Computed values

Calculations on substitutional Se on the S site (site 1 of 2) in KS (space group P-62m) (site fraction 1/18) with GGA-PBEsol yield a substitution energy E_sub of 0.1 eV.

Calculations on substitutional Li on the S site (site 1 of 3) in S3Zr (space group P21/m) (site fraction 1/24) with rVV10 yield a substitution energy E_sub of -0.7 eV.

With HSE06, we obtain for substitutional N on the O site (site 2 of 2) in O6Sn2Ti (space group P42/mnm) (site fraction 1/24) a substitution energy E_sub of 4.8 eV.

Calculations on substitutional Zr on the La site in CoH6La (space group R-3m) (site fraction 1/4) with PET-OMat-S+D3(BJ) (machine-learned potential) yield a substitution energy E_sub of 2.5 eV.

With TM, we obtain for substitutional Re on the Pd site in L12 Cu3Pd (space group Pm-3m) (site fraction 1/8) (remark: doubtful: it includes the strain energy of another functional's geometry) a substitution energy E_sub of 2.6 eV.

Calculations on substitutional Cu on the Ge site (site 1 of 2) in GePt2 (space group P31m) (site fraction 1/9) with PET-OMat-S (machine-learned potential) yield a substitution energy E_sub of 1.0 eV.

Calculations on Ir substituting for Nb in ferroelectric LiNbO3 (space group R3c) (1 in 8) with BLYP (remark: doubtful: it includes the strain energy of another functional's geometry) yield a substitution energy E_sub of 8.4 eV.

With HSE06, we obtain for substitutional Hf on the Zn site in Ga2O4Zn spinel (site fraction 1/8) (remark: doubtful: it includes the strain energy of another functional's geometry) a substitution energy E_sub of 0.3 eV.

With r2SCAN+rVV10, we obtain for substitutional Ni on the Si site (site 5 of 5) in CSi (space group P3m1) (site fraction 1/35) a substitution energy E_sub of 4.4 eV.

With PET-MAD-S 1.6 (machine-learned potential), we obtain for substitutional S on the C site in rocksalt CTa (space group Fm-3m) (site fraction 1/27) a substitution energy E_sub of 0.8 eV.

With PET-OMat-S (machine-learned potential), we obtain for substitutional Fe on the Ti site in AgTi2 (space group I4/mmm) (site fraction 1/18) a substitution energy E_sub of 0.9 eV.

With LDA, we obtain for substitutional Si on the B site in B3CsH3 (space group Fm-3m) (site fraction 1/24) (remark: doubtful: it includes the strain energy of another functional's geometry) a substitution energy E_sub of 3.4 eV.

Calculations on Se substituting for Fe in rhombohedral BiFeO3 (space group R3c) (1 in 8) with GGA-PBEsol yield a substitution energy E_sub of 3.2 eV.

With GGA-PBEsol, we obtain for substitutional In on the Hg site in Ag2HgSSe3Sn (space group Cm) (site fraction 1/4) a substitution energy E_sub of -0.4 eV.

Calculations on substitutional Cl on the Se site (site 2 of 4) in Pt3Se8Ta (space group P-3m1) (site fraction 1/24) with r2SCAN+D3(BJ) yield a substitution energy E_sub of 0.3 eV.

Calculations on In substituting for Al in Fe2CoAl4 (space group I4/mmm) (1 in 16) with optPBE-vdW (remark: doubtful: it includes the strain energy of another functional's geometry) yield a substitution energy E_sub of 1.6 eV.